Compound & Space group & Case & Method & Remark & Result \\
\hline
HfTiPtSe$_6$ & P3m1 & under biaxial strain of +4.5% in the (0001) plane & vdW-DF & doubtful & density of states N(E) averaged over approximately E$_F$ ± 0.2 eV 0.241 states/eV per atom \\
Re$_2$AlB$_2$ & Cmmm & fixed Mn$_2$AlB$_2$ cell & DFT-PBEsol & - & density of states N(E) averaged over approximately E$_F$ ± 0.2 eV 0.256 states/eV per atom \\
Li$_4$CuAsF$_3$ & P6/mmm & - & DFT-PBE & - & density of states N(E) averaged over approximately E$_F$ ± 0.2 eV 0.447 states/eV per atom \\
HfPt$_5$ & F-43m & at 10 GPa & DFT-PBE & - & density of states N(E) averaged over approximately E$_F$ ± 0.2 eV 0.521 states/eV per atom \\
LiLaZn$_4$Ge$_4$ & P4mm & +3% strain applied along the [110] axis & RPBE & - & density of states N(E) averaged over approximately E$_F$ ± 0.2 eV 0.195 states/eV per atom \\
GeSi$_2$C$_2$Sn & Cm & +1.5% strain along [010], no Poisson relaxation & SCAN & - & density of states N(E) averaged over approximately E$_F$ ± 0.2 eV 0.031 states/eV per atom \\
Pd$_2$GeSi & P2$_1$ & under biaxial strain of -0.8% in the (001) plane & rev-vdW-DF2 & - & density of states N(E) averaged over approximately E$_F$ ± 0.2 eV 0.284 states/eV per atom \\
Pd$_3$Cu$_3$Sn$_2$ & R3m & - & DFT-PBE & - & density of states N(E) averaged over approximately E$_F$ ± 0.2 eV 0.340 states/eV per atom \\
AgIn & P-6m2 & - & DFT-PBE & - & density of states N(E) averaged over approximately E$_F$ ± 0.2 eV 0.283 states/eV per atom; mean magnitude of the group velocity on the Fermi surface 11.37 10⁵ m/s \\
AgTe & Fm-3m & - & DFT (LDA) & - & density of states N(E) averaged over approximately E$_F$ ± 0.2 eV 0.513 states/eV per atom; mean magnitude of the group velocity on the Fermi surface 9.679 10⁵ m/s \\
Ta3SnSe8 & - & sheet & DFT-PBE & - & density of states N(E) averaged over approximately E$_F$ ± 0.2 eV 0.433 states/eV per atom \\
RuNiZnSn & P4mm & on the lattice of FeNiZnSn & DFT-PBE & - & density of states N(E) averaged over approximately E$_F$ ± 0.2 eV 0.648 states/eV per atom; mean magnitude of the group velocity on the Fermi surface 3.984 10⁵ m/s \\
AuInTe2 & R-3m & - & DFT-PBEsol & - & density of states N(E) averaged over approximately E$_F$ ± 0.2 eV 0.552 states/eV per atom; mean magnitude of the group velocity on the Fermi surface 7.934 10⁵ m/s \\
L21 AuAgZn$_2$ & - & - & DFT-PBE & - & density of states N(E) averaged over approximately E$_F$ ± 0.2 eV 0.245 states/eV per atom; mean magnitude of the group velocity on the Fermi surface 14.12 10⁵ m/s; Hill-averaged shear modulus G$_H$ 22.28 GPa; VRH Young's modulus 62.48 GPa; C11 113.5 GPa; C12 103.2 GPa \\
TiTaNbC3 & I4mm & +1% uniaxial strain along [110], other dimensions held & DFT-PBE & - & density of states N(E) averaged over approximately E$_F$ ± 0.2 eV 0.336 states/eV per atom; strain energy E$_s$ 2.041 meV/atom; uniaxial stress (tension positive) 6.157 GPa \\
AgSi$_2$ & I4/mcm & fixed CuSi$_2$ cell & DFT-PBE & - & density of states N(E) averaged over approximately E$_F$ ± 0.2 eV 0.420 states/eV per atom \\
CsNSe & Amm2 & - & DFT-r2SCAN & - & density of states N(E) averaged over approximately E$_F$ ± 0.2 eV 0.881 states/eV per atom; mean magnitude of the group velocity on the Fermi surface 3.195 10⁵ m/s \\
InBi & P4/nmm & +1.2% strain applied along the [001] axis & DFT-PBEsol & - & density of states N(E) averaged over approximately E$_F$ ± 0.2 eV 0.265 states/eV per atom; mean magnitude of the group velocity on the Fermi surface 6.737 10⁵ m/s; strain energy E$_s$ 0.087 meV/atom; uniaxial stress (tension positive) 0.233 GPa \\
AgGaSeTe & P3m1 & -0.8% strain applied along the [0001] axis & DFT-PBEsol & - & density of states N(E) averaged over approximately E$_F$ ± 0.2 eV 0.364 states/eV per atom; mean magnitude of the group velocity on the Fermi surface 6.441 10⁵ m/s; uniaxial stress (tension positive) -0.510 GPa \\
SrZn$_2$Sb$_2$ & P-3m1 & -1.5% strain applied along the [11-20] axis & RPBE & - & density of states N(E) averaged over approximately E$_F$ ± 0.2 eV 0.032 states/eV per atom; strain energy E$_s$ 1.519 meV/atom; uniaxial stress (tension positive) -0.931 GPa \\
Sr2MnCoO6 & P4/mmm & - & DFT (LDA) & - & density of states N(E) averaged over approximately E$_F$ ± 0.2 eV 0.638 states/eV per atom; electron spin polarization in an energy window around E$_F$ 16.62 %; maximum atom-resolved spin moment 2.194 μ_B \\
MoAg & Cmmm & -3% uniaxial strain along [100] & revTPSS & - & density of states N(E) averaged over approximately E$_F$ ± 0.2 eV 0.661 states/eV per atom; mean magnitude of the group velocity on the Fermi surface 5.655 10⁵ m/s \\
AgNi$_2$Al & F-43m & at 6 GPa & optB88-vdW & - & density of states N(E) averaged over approximately E$_F$ ± 0.2 eV 0.548 states/eV per atom; mean magnitude of the group velocity on the Fermi surface 5.901 10⁵ m/s \\
Ni$_2$GeSi & P2$_1$/m & under biaxial strain of +2.4% in the (001) plane & DFT-PBE & - & density of states N(E) averaged over approximately E$_F$ ± 0.2 eV 0.265 states/eV per atom \\